First-principles data

According to PBEsol, AlC<sub>2</sub>Ti<sub>2</sub>V (P6<sub>3</sub>mc, no. 186) has an E<sub>f</sub> of -0.77 eV per atom.
At the PBEsol level, Hg3S2Se (P-4m2) shows an incompressibility of 57 GPa.